First-principles data

According to r2SCAN meta-GGA, Ru2GaSr6O12 (C2/m) has a μ_0M_s of 0.20 T and a spin polarisation at the Fermi level of -100 %. According to r2SCAN+rVV10, CdBaCs2I6 (Fm-3m) has an energy separation between the two highest valence bands of 0.00 eV. According to r2SCAN meta-GGA, Ti3Mn2Au (P4/mmm) has an unscreened free-carrier plasma energy ħω_p of 3.94 eV, a lowest of the three principal unscreened plasma energies of 1.80 eV, a lowest plasmon energy of 13.98 eV, a Q_LSP (−ε′/ε″) at 633 nm of 0.15, an absorptance averaged over the solar spectrum in the opaque limit of 41 % and a light transmittance τv of a 10 nm layer of 32 %. According to r2SCAN+rVV10, Ba2Sb3 (Immm) has a NN Sb–Sb separation of 3.10 angstrom and a shortest Ba–Sb bond length of 3.58 angstrom.